Simulation summary

Crystal & System & Theory & Remark & Result \\
\hline
gas-phase protolysis Ru(acac)2(CO)2 + HCOOH → Ru(HCOO)(acac)(CO)2 + Hacac & Hacac: acetylacetone (enol), acac: acetylacetonate & r2SCAN-D4//ωB97X-D3(BJ) & the same calculation in ωB97M-V missed its lab check on transition metals' reaction enthalpies & Δ$_r$H(298 K) 33.7 kJ/mol \\
bimolecular gas-phase exchange IrHF$_5$ + AlH$_3$ → IrH$_2$F$_4$ + AlH$_2$F & - & r2SCAN-D4//ωB97X-D3(BJ) & not checked against measurements; a species has a lower, rearranged form; strong spin-orbit coupling is left out & Δ$_r$H(298 K) -266.3 kJ/mol \\
the gas-phase protolysis In(OH)F2 + H2O → In(OH)2F + HF & - & ωB97M-V//ωB97X-D3(BJ) & - & Δ$_r$H(298 K) 22.5 kJ/mol; Gibbs free energy of reaction at 100 °C and 1 bar 27.8 kJ/mol; Gibbs free energy of reaction at 200 °C and 1 bar 29.0 kJ/mol; Gibbs free energy of reaction at 300 °C and 1 bar 30.1 kJ/mol; Gibbs free energy of reaction at 400 °C and 1 bar 31.1 kJ/mol \\
the gas-phase protolysis Sc(NH2)Cl2 + NH3 → Sc(NH2)2Cl + HCl & - & PBE0-D3(BJ)//ωB97X-D3(BJ) & the same calculation in ωB97M-V missed its lab check on transition metals' reaction enthalpies & Δ$_r$H(298 K) 109.0 kJ/mol \\
gas-phase abstraction Mo(PhMe)2 + H → Mo(cyclo[C(CH2)CHCHCHCHCH])(PhMe) + H2 & - & ωB97M-V//ωB97X-D3(BJ) & this method missed its lab check on transition metals' reaction enthalpies & Δ$_r$H(298 K) -67.9 kJ/mol; Gibbs free energy of reaction at 100 °C and 1 bar -80.8 kJ/mol; Gibbs free energy of reaction at 200 °C and 1 bar -84.1 kJ/mol; Gibbs free energy of reaction at 300 °C and 1 bar -87.5 kJ/mol; Gibbs free energy of reaction at 400 °C and 1 bar -90.9 kJ/mol \\
oxidative addition reaction RhCl(PF3) + HBr → RhHBrCl(PF3) in the gas phase & - & PW6B95-D3(BJ)//ωB97X-D3(BJ) & the same calculation in ωB97M-V missed its lab check on transition metals' reaction enthalpies & Δ$_r$H(298 K) -136.4 kJ/mol \\
protolytic cleavage of a ligand from RhCl(CO)$_2$ by CH$_3$C(O)OH yielding Rh(CH$_3$C(O)O)(CO)$_2$ and HCl in the gas phase & - & ωB97M-V//ωB97X-D3(BJ) & this method missed its lab check on transition metals' reaction enthalpies & Δ$_r$H(298 K) -40.0 kJ/mol; Gibbs free energy of reaction at 100 °C and 1 bar -22.7 kJ/mol; Gibbs free energy of reaction at 200 °C and 1 bar -18.0 kJ/mol; Gibbs free energy of reaction at 300 °C and 1 bar -13.3 kJ/mol; Gibbs free energy of reaction at 400 °C and 1 bar -8.7 kJ/mol \\
gas-phase proton-transfer reaction RhH(CO)$_4$ + PH$_3$ → Rh(PH$_2$)(CO)$_4$ + H$_2$ & - & PBE0-D3(BJ)//ωB97X-D3(BJ) & the same calculation in ωB97M-V missed its lab check on transition metals' reaction enthalpies & Δ$_r$H(298 K) 1.7 kJ/mol \\
the gas-phase ligand exchange ZnCl2 + Al(N(CH3)2)3 → Zn(N(CH3)2)Cl + Al(N(CH3)2)2Cl & - & ωB97M-V//ωB97X-D3(BJ) & not checked against measurements & Δ$_r$H(298 K) 33.3 kJ/mol; Gibbs free energy of reaction at 100 °C and 1 bar 19.0 kJ/mol; Gibbs free energy of reaction at 200 °C and 1 bar 15.4 kJ/mol; Gibbs free energy of reaction at 300 °C and 1 bar 11.8 kJ/mol; Gibbs free energy of reaction at 400 °C and 1 bar 8.4 kJ/mol \\
abstraction reaction Ti(CH$_3$)Cl$_3$ + Cl → Ti(CH$_2$)Cl$_3$ + HCl in the gas phase & - & ωB97M-V//ωB97X-D3(BJ) & this method missed its lab check on transition metals' reaction enthalpies & Δ$_r$H(298 K) -15.8 kJ/mol; Gibbs free energy of reaction at 100 °C and 1 bar -33.6 kJ/mol; Gibbs free energy of reaction at 200 °C and 1 bar -38.0 kJ/mol; Gibbs free energy of reaction at 300 °C and 1 bar -42.5 kJ/mol; Gibbs free energy of reaction at 400 °C and 1 bar -46.8 kJ/mol \\
gas-phase addition reaction of OsO$_4$ with GeH$_4$ giving OsO$_2$(GeH$_3$O)(OH) & - & ωB97M-V//ωB97X-D3(BJ) & not checked against measurements & Δ$_r$H(298 K) -183.5 kJ/mol; Gibbs free energy of reaction at 100 °C and 1 bar -140.5 kJ/mol; Gibbs free energy of reaction at 200 °C and 1 bar -128.3 kJ/mol; Gibbs free energy of reaction at 300 °C and 1 bar -116.2 kJ/mol; Gibbs free energy of reaction at 400 °C and 1 bar -104.2 kJ/mol \\
gas-phase protolysis SiH(N(CH3)2)3 + PH3 → CH3N(CH3)Si(N(CH3)2)(PH2)N(CH3)CH3 + H2 & - & r2SCAN-D4//ωB97X-D3(BJ) & - & Δ$_r$H(298 K) -14.6 kJ/mol \\
the gas-phase oxidative addition Cu(hfac) + N2H4 → Cu(hfac)(NH2)2 & hfac: hexafluoroacetylacetonate & PW6B95-D3(BJ)//ωB97X-D3(BJ) & the same calculation in ωB97M-V missed its lab check on transition metals' reaction enthalpies & Δ$_r$H(298 K) -18.7 kJ/mol \\
the gas-phase protolysis Ga(CH3O)(CH3)2 + CH3OH → Ga(CH3O)2(CH3) + CH4 & - & ωB97M-V//ωB97X-D3(BJ) & - & Δ$_r$H(298 K) -71.5 kJ/mol; Gibbs free energy of reaction at 100 °C and 1 bar -61.2 kJ/mol; Gibbs free energy of reaction at 200 °C and 1 bar -57.9 kJ/mol; Gibbs free energy of reaction at 300 °C and 1 bar -54.4 kJ/mol; Gibbs free energy of reaction at 400 °C and 1 bar -50.8 kJ/mol \\
gas-phase oxidative addition of SiHCl$_3$ to RhH(CO)$_3$ to form RhH$_2$(SiCl$_3$)(CO)$_3$ & - & CCSD(T)//ωB97X-D3(BJ) & the same calculation in ωB97M-V missed its lab check on transition metals' reaction enthalpies & Δ$_r$H(298 K) -78.8 kJ/mol \\
ligand-exchange reaction SiHCl$_3$ + Si(CH$_3$)$_3$[N(CH$_3$)$_2$] → SiHCl$_2$N(CH$_3$)$_2$ + SiCl(CH$_3$)$_3$ in the gas phase & - & CCSD(T)//ωB97X-D3(BJ) & not checked against measurements & Δ$_r$H(298 K) -40.1 kJ/mol \\
gas-phase proton-transfer reaction B(CH$_3$)(OH)$_2$ + H$_2$O → B(OH)$_3$ + CH$_4$ & - & ωB97M-V//ωB97X-D3(BJ) & - & Δ$_r$H(298 K) -119.9 kJ/mol; Gibbs free energy of reaction at 100 °C and 1 bar -108.9 kJ/mol; Gibbs free energy of reaction at 200 °C and 1 bar -106.3 kJ/mol; Gibbs free energy of reaction at 300 °C and 1 bar -103.5 kJ/mol; Gibbs free energy of reaction at 400 °C and 1 bar -100.8 kJ/mol \\
vapor-phase oxidative insertion of the acetylacetonate complex Cu(acac) into SiH$_2$Cl$_2$ yielding Cu(SiH$_2$Cl)(acac)Cl & acac: acetylacetonate & r2SCAN-D4//ωB97X-D3(BJ) & the same calculation in ωB97M-V missed its lab check on transition metals' reaction enthalpies; a species has a lower, rearranged form; a species is a high-lying triplet, not what would really form & Δ$_r$H(298 K) 63.1 kJ/mol \\
bimolecular gas-phase exchange MoOF$_4$ + Al(C$_2$H$_5$)$_3$ → MoO(C$_2$H$_5$)F$_3$ + Al(C$_2$H$_5$)$_2$F & - & CCSD(T)//ωB97X-D3(BJ) & not checked against measurements & Δ$_r$H(298 K) -110.1 kJ/mol \\
gas-phase silylation TaCp(CO)4 + SiH4 → Ta(SiH3)(CO)4 + CpH & - & r2SCAN-D4//ωB97X-D3(BJ) & not checked against measurements; an atom bridges the metal and another atom in the product & Δ$_r$H(298 K) 271.4 kJ/mol \\
gas-phase ligand exchange Rh(acac)(cod) + SiH2Cl2 → RhH(cod) + SiHCl2OC(CH3)(CHC(CH3)(O)) & acac: acetylacetonate, cod: 1,5-cyclooctadiene & PBE0-D3(BJ)//ωB97X-D3(BJ) & not checked against measurements & Δ$_r$H(298 K) 104.0 kJ/mol \\
silylation Co(acac)2 + SiHCl$_3$ → Co(SiCl$_3$)(acac) + acacH in the gas phase & Hacac: acetylacetone (enol), acac: acetylacetonate & r2SCAN-D4//ωB97X-D3(BJ) & not checked against measurements & Δ$_r$H(298 K) 144.1 kJ/mol \\
gas-phase abstraction Ir(EtCp)(CO)2 + Cl → Ir(cyclo[C(CHCH3)CHCHCHCH])(CO)2 + HCl & - & PBE0-D3(BJ)//ωB97X-D3(BJ) & the same calculation in ωB97M-V missed its lab check on transition metals' reaction enthalpies & Δ$_r$H(298 K) -69.5 kJ/mol \\
the gas-phase protolysis CuI + H2O2 → Cu(OOH) + HI & - & CCSD(T)//ωB97X-D3(BJ) & the same calculation in ωB97M-V missed its lab check on transition metals' reaction enthalpies & Δ$_r$H(298 K) 155.0 kJ/mol \\
gas-phase ligand-exchange reaction Rh(hfac)(CO)2 + AlCl3 → RhCl(CO)2 + Al(hfac)Cl2 & hfac: hexafluoroacetylacetonate & PBE0-D3(BJ)//ωB97X-D3(BJ) & not checked against measurements & Δ$_r$H(298 K) -28.0 kJ/mol \\
gas-phase reaction of NiCl$_2$ with CH$_3$C(O)OH giving Ni(CH$_3$C(O)O)Cl and HCl & - & PW6B95-D3(BJ)//ωB97X-D3(BJ) & the same calculation in ωB97M-V missed its lab check on transition metals' reaction enthalpies & Δ$_r$H(298 K) -3.8 kJ/mol \\
the gas-phase insertion Ni(tmeda)Cl2 + SiCl2 → Ni(SiCl3)(tmeda)Cl & tmeda: tetramethylethylenediamine & r2SCAN-D4//ωB97X-D3(BJ) & the same calculation in ωB97M-V missed its lab check on transition metals' reaction enthalpies; a ground state's spin is unsure & Δ$_r$H(298 K) -163.3 kJ/mol \\
gas-phase proton-transfer reaction Ta(CH$_3$)$_3$Cl$_2$ + HCOOH → Ta(HCOO)(CH$_3$)$_3$Cl + HCl & - & CCSD(T)//ωB97X-D3(BJ) & the same calculation in ωB97M-V missed its lab check on transition metals' reaction enthalpies & Δ$_r$H(298 K) 8.3 kJ/mol \\
the gas-phase abstraction VCl4 + SiCl3 → VCl3 + SiCl4 & - & ωB97M-V//ωB97X-D3(BJ) & this method missed its lab check on transition metals' reaction enthalpies & Δ$_r$H(298 K) -196.0 kJ/mol; Gibbs free energy of reaction at 100 °C and 1 bar -192.9 kJ/mol; Gibbs free energy of reaction at 200 °C and 1 bar -191.9 kJ/mol; Gibbs free energy of reaction at 300 °C and 1 bar -191.0 kJ/mol; Gibbs free energy of reaction at 400 °C and 1 bar -190.0 kJ/mol \\
the gas-phase ligand exchange RuCl2(CO)3 + SiH3N(CH3)2 → Ru(N(CH3)2)Cl(CO)3 + SiH3Cl & - & PW6B95-D3(BJ)//ωB97X-D3(BJ) & not checked against measurements & Δ$_r$H(298 K) -2.0 kJ/mol \\
bimolecular gas-phase abstraction step OH + Sn(CH$_3$)$_4$ → H$_2$O + Sn(CH$_2$)(CH$_3$)$_3$ & - & CCSD(T)//ωB97X-D3(BJ) & - & Δ$_r$H(298 K) -67.1 kJ/mol \\
the gas-phase ligand exchange WO2Cl2 + SiH(CH3)3 → WH(O)2Cl + SiCl(CH3)3 & - & CCSD(T)//ωB97X-D3(BJ) & not checked against measurements & Δ$_r$H(298 K) 14.2 kJ/mol \\